Calculated properties

bare TiN(100), reaction [C2H2N3]* + MoO2Cl2 → Cl* + [C2H2N3]MoO2Cl* at a full inhibitor layer of 1,2,4-triazole (bound by triazole → C2H2N3* + ½ H2; 5.6 per nm²), less one molecule per cell,, 1.78 nm² cell; rev-vdW-DF2//r²SCAN+rVV10 (remark: not checked against measurements); TS energy relative to separated reactants -0.22 eV; energy barrier with respect to the adsorbed state 1.12 eV
clean (0001) facet of Ru, reaction Hf(MeCp)2Me(OMe) → C14H19HfO* + H* (by C-H scission; Hf(MeCp)2Me(OMe) = methoxo(methyl)bis(methylcyclopentadienyl)hafnium) at a full inhibitor layer of butylphosphonic acid (bound by BuPO3H2 → PC4H10O3* + ½ H2; 5.7 per nm²), less one molecule per cell,, 1.57 nm² of surface per supercell; optB88-vdW//r²SCAN+rVV10 (remark: not checked against measurements; a higher saddle may lie on the way; an unconfirmed saddle; the reference layer relaxed to a lower form); TS energy relative to separated reactants 2.13 eV; energy barrier with respect to the adsorbed state 3.22 eV; ETS(inhibited) − ETS(uninhibited), each at its best site 3.71 eV
non-crystalline HfO2 with 6.7 surface OH groups per square nanometer, reaction O-H* + HfCp(NMe2)3 → O-Hf(C5H5)(NMe2)2* + HNMe2 (HfCp(NMe2)3 = (cyclopentadienyl)tris(dimethylamido)hafnium) at a full inhibitor layer of butyl(dimethylamino)dimethylsilane (bound by SiMe2(nBu)(NMe2) + H* → SiC6H15* + C2H7N; 2.5 per nm²), less one molecule per cell,, 1.19 nm² of surface per supercell; rev-vdW-DF2//r²SCAN+rVV10 (remark: not checked against measurements; one patch of a glass that a learned potential made); TS energy relative to separated reactants 0.24 eV; energy barrier with respect to the adsorbed state 1.09 eV; ETS(inhibited) − ETS(uninhibited), each at its best site 1.64 eV; reaction energy with the products still adsorbed, referenced to the separated reactants -0.51 eV; reaction energy from the separated reactants to the separated products -0.72 eV
non-crystalline SiO2 with 4.1 surface OH groups per square nanometer, reaction O-H* + MoCl5 → O-MoCl4* + HCl at a full inhibitor layer of 2,2,6,6-tetramethyl-3,5-heptanedione (enol) (bound by Hthd + OH* → C11H19O2* + H2O; 1.4 per nm²), less one molecule per cell,, 1.45 nm² of surface per supercell; rev-vdW-DF2//r²SCAN+rVV10 (remark: not checked against measurements; from a constrained structure, not a true saddle; one patch of a glass that a learned potential made; the products lie above the transition state; the slab has a lower form); TS energy relative to separated reactants -0.63 eV; ETS(inhibited) − ETS(uninhibited), each at its best site -0.32 eV
non-crystalline Si3N4 with 4.3 surface NH2 and 4.3 surface NH per square nanometer, reaction RuO4 → RuO4* (in which the surface's Si-N bond parts) at a full inhibitor layer of HCOOH (bound by HCOOH + NH2* → CHO2* + NH3; 4.3 per nm²), less one molecule per cell,, 1.16 nm² of surface per supercell; optB88-vdW//r²SCAN+rVV10 (remark: not checked against measurements; a higher saddle may lie on the way; from a constrained structure, not a true saddle; its edge-sharing tetrahedra may be unusually reactive; one patch of a glass that a learned potential made; the slab has a lower form); TS energy relative to separated reactants 1.92 eV; energy barrier with respect to the adsorbed state 2.62 eV; ETS(inhibited) − ETS(uninhibited), each at its best site 1.73 eV
clean (111) facet of Cu, reaction HfCp(NMe2)3 → Hf(C5H5)(NMe2)2* + NMe2* (HfCp(NMe2)3 = (cyclopentadienyl)tris(dimethylamido)hafnium) at a full inhibitor layer of iodoethane (bound by EtI → C2H5* + I*; 2.7 per nm²), 1.48 nm² of surface per supercell; rev-vdW-DF2//r²SCAN+rVV10 (remark: not checked against measurements; a structure isn't fully relaxed; from a constrained structure, not a true saddle; the inhibitors move aside, over an unknown barrier); TS energy relative to separated reactants 1.32 eV; energy barrier with respect to the adsorbed state 2.02 eV; ETS(inhibited) − ETS(uninhibited), each at its best site 1.52 eV
amorphous Al2SiO5, reaction Si-O + NH3 → Si-NH2 + H-O of one molecule with one Si-O bond, at one 1.61 Å bond picked for a low transition state, with the attacked Si bonded to 4 O, and the leaving O to 1 Si and 1 Al at an angle of 122° to the bond; r²SCAN on r²SCAN+rVV10 geometries (remark: barely checked against measurements; a learned potential made the glass; other bonds change too; probably about 0.2 eV too low, to judge by coupled cluster on molecules; the search is unsure in glasses with a metal; the attacked bond doesn't fully break); transition-state energy relative to the gas-phase molecule and pristine glass 0.81 eV
borophosphosilicate glass (Si28B6P4O75, B:P:Si = 3:2:14), reaction Si-O + H2 → Si-H + H-O of one molecule with one Si-O bond, one bond selected for low ETS, r = 1.6 Å, CN(attacked Si) = 4 O, CN(leaving O) = 2 Si, θ(Si–O–Si) = 149°; rev-vdW-DF2 on r²SCAN+rVV10 geometries (remark: barely checked against measurements; the glass is a bond-switching model; other bonds change too; probably about 0.2 eV too low, to judge by coupled cluster on molecules; a higher saddle may lie on the way); transition-state energy relative to the gas-phase molecule and pristine glass 1.60 eV; Ea (from the molecule's lowest state next to the bond) 1.42 eV
amorphous Si2N2O network, reaction Si-O + NH3 → Si-NH2 + H-O of one molecule with one Si-O bond, averaged over 3 representative bonds; r²SCAN+rVV10 (remark: barely checked against measurements; a learned potential made the glass; probably about 0.2 eV too low, to judge by coupled cluster on molecules; at some sites the attacked bond doesn't fully break; at some sites a higher saddle may lie on the way); transition-state energy relative to the gas-phase molecule and pristine glass 2.90 eV
non-crystalline TiO2 with 4.1 surface OH groups per square nanometer, reaction O-[C5H13O2Si]* + HfCl4 → O-HfCl3* + [C5H13O2Si]Cl* at a full inhibitor layer of trimethoxy(propyl)silane (bound by Si(nPr)(OMe)3 + H* → SiC5H13O2* + CH4O; 2.0 per nm²), 1.46 nm² of surface per supercell; r²SCAN+rVV10 (remark: not checked against measurements; one patch of a glass that a learned potential made; the top may be a constrained point on the way into the layer); TS energy relative to separated reactants -0.52 eV
bare W(110), reaction [C5H14NSi]* + Zr(NMe2)4 → NMe2* + [C5H14NSi]Zr(NMe2)3* (Zr(NMe2)4 = tetrakis(dimethylamido)zirconium) at a full inhibitor layer of (dimethylamino)trimethylsilane (bound by SiMe3(NMe2) → SiC5H14N* + ½ H2; 2.0 per nm²), 1.48 nm² cell; r²SCAN+rVV10 (remark: not checked against measurements); TS energy relative to separated reactants 1.40 eV; energy barrier with respect to the adsorbed state 2.10 eV; reaction energy with the products still adsorbed, referenced to the separated reactants 0.15 eV
clean (110) facet of Mo, reaction Mo(NtBu)2(NMe2)2 → Mo(NtBu)(NMe2)2* + NtBu* (Mo(NtBu)2(NMe2)2 = bis(tert-butylimido)bis(dimethylamido)molybdenum) at a full inhibitor layer of 3-hexyne (bound by hexyne → C6H9* + ½ H2; 3.3 per nm²), less one molecule per cell,, 1.54 nm² of surface per supercell; r²SCAN+rVV10 (remark: not checked against measurements; a higher saddle may lie on the way; from a constrained structure, not a true saddle; the inhibitors move aside, over an unknown barrier); TS energy relative to separated reactants 2.01 eV; energy barrier with respect to the adsorbed state 2.94 eV; ETS(inhibited) − ETS(uninhibited), each at its best site 6.83 eV
amorphous SiO2 with one OH group per six Si atoms (Si36O75H6 model), reaction Si-OH + NH3 → Si-NH2 + H2O of one molecule with one Si-OH bond, at one typical 1.61 Å bond of the attacked SiO4 unit, leaving O attached to 1 H and 1 Si, its other bond at 125° to this one; rev-vdW-DF2 on r²SCAN+rVV10 geometries (remark: barely checked against measurements; the glass is a bond-switching model; probably about 0.2 eV too low, to judge by coupled cluster on molecules); transition-state energy relative to the gas-phase molecule and pristine glass 1.23 eV; Ea (from the molecule's lowest state next to the bond) 1.38 eV
non-crystalline InGaZnO4 with 6.9 surface OH groups per square nanometer, reaction O-H* + Hf(NMe2)4 → O-Hf(NMe2)3* + HNMe2 (Hf(NMe2)4 = tetrakis(dimethylamido)hafnium) at a full inhibitor layer of (dimethylamino)trimethylsilane (bound by SiMe3(NMe2) + H* → SiC3H9* + C2H7N; 3.4 per nm²), less one molecule per cell,, 1.16 nm² of surface per supercell; optB88-vdW//r²SCAN+rVV10 (remark: not checked against measurements; one patch of a glass that a learned potential made; the slab has a lower form); TS energy relative to separated reactants 0.13 eV; energy barrier with respect to the adsorbed state 1.20 eV; ETS(inhibited) − ETS(uninhibited), each at its best site 2.13 eV; reaction energy with the products still adsorbed, referenced to the separated reactants -0.57 eV; reaction energy from the separated reactants to the separated products -0.58 eV
hydroxylated monoclinic ZrO2(-111) surface with a bridging OH density of 4.5 nm⁻², reaction O-H* + SiH(NMe2)3 → O-SiH(NMe2)2* + HNMe2 (first ligand exchange), slab model with a 1.33 nm² lateral cell; ωB97M-V//r²SCAN+rVV10 (remark: r2SCAN+rVV10 missed its lab check on barriers); transition state energy with respect to the isolated reactants -0.58 eV; Eb,rev referenced to the adsorbed products 0.73 eV; effective energy barrier including the desorption step (largest climb from any state to any later state) 0.61 eV
amorphous LaAlO3 network, reaction La-O + H2O → La-OH + H-O of one molecule with one La-O bond, averaged over 2 representative bonds; PBE0-D3(BJ) on r²SCAN+rVV10 geometries (remark: barely checked against measurements; a learned potential made the glass; probably about 0.2 eV too low, to judge by coupled cluster on molecules; the search is unsure in glasses with a metal; many such bonds gave no path; the molecule may have easier ways to react; at some sites the attacked bond doesn't fully break; at some sites a higher saddle may lie on the way); transition-state energy relative to the gas-phase molecule and pristine glass 0.20 eV
wurtzite CoO(0001) with 5.7 bridging OH per nm² (a model of cobalt's native oxide), reaction Hf(NEtMe)4 → Hf(NEtMe)3* + NEtMe* (with further changes of bonds; Hf(NEtMe)4 = tetrakis(ethylmethylamido)hafnium), 1.40 nm² cell; optB88-vdW//r²SCAN+rVV10 (remark: r2SCAN+rVV10 missed its lab check on barriers; a higher saddle may lie on the way; this method nearly closes the oxide's gap); TS energy relative to separated reactants -1.75 eV
amorphous Al2O3 network, reaction Al-O + H2 → Al-H + H-O of one molecule with one Al-O bond, attack on Al bonded to 5 O, cleaving one typical 1.79 Å bond to O that links 3 Al, at 121° and 129° to that bond; r²SCAN on r²SCAN+rVV10 geometries (remark: barely checked against measurements; a learned potential made the glass; probably about 0.2 eV too low, to judge by coupled cluster on molecules; the search is unsure in glasses with a metal; the attacked bond doesn't fully break; a higher saddle may lie on the way); transition-state energy relative to the gas-phase molecule and pristine glass 2.77 eV
a-SiCN:H with 39 at.% H (modeled as Si36N22C28H54), reaction Si-H + H2S → Si-SH + H2 of one molecule with one Si-H bond, at one 1.5 Å bond picked for a low product, with the attacked Si bonded to 1 H, 1 N and 2 C, and the leaving H to 1 Si; r²SCAN on r²SCAN+rVV10 geometries (remark: barely checked against measurements; the glass is a bond-switching model; probably about 0.2 eV too low, to judge by coupled cluster on molecules); transition-state energy relative to the gas-phase molecule and pristine glass 2.04 eV; Ea (from the molecule's lowest state next to the bond) 2.22 eV
bare Pt(111), reaction MoCl5 → MoCl4* + Cl* at a full inhibitor layer of acetylacetone (enol) (bound by Hacac → C5H7O2* + ½ H2; 2.4 per nm²), 1.67 nm² cell; rev-vdW-DF2//r²SCAN+rVV10 (remark: not checked against measurements; a higher saddle may lie on the way; a surface atom is drawn up, over an unknown barrier; an unconfirmed saddle; the inhibitors move aside, over an unknown barrier); TS energy relative to separated reactants 1.33 eV; energy barrier with respect to the adsorbed state 2.00 eV; ETS(inhibited) − ETS(uninhibited), each at its best site 3.68 eV
amorphous Ta2O5 with 4.7 OH per nm², reaction Ru(tmm)(CO)3 → Ru(tmm)(CO)2* + CO (Ru(tmm)(CO)3 = tricarbonyl(trimethylenemethane)ruthenium) at a full inhibitor layer of butanethiol (bound by BuSH + OH* → C4H9S* + H2O; 3.1 per nm²), 1.27 nm² cell; optB88-vdW//r²SCAN+rVV10 (remark: not checked against measurements; from a constrained structure, not a true saddle; one patch of a glass that a learned potential made; the slab has a lower form); TS energy relative to separated reactants 0.88 eV; energy barrier with respect to the adsorbed state 1.73 eV; ETS(inhibited) − ETS(uninhibited), each at its best site 0.34 eV